DFT results

Crystal; Space group; Method; Remark; E_form [eV atom⁻¹]
Ca3Ag2In; P4/mmm, No. 123; revTPSS; doubtful: it includes the strain energy of another functional's geometry; -0.30
Ag2CdGeS3Se; Cm, No. 8; r²SCAN; -; -0.43